Simulation summary

Compound; Symmetry; Functional; Calculated band gap Eg [eV]
monoclinic Ge2O12Y5; C2/m; HSE; 0.00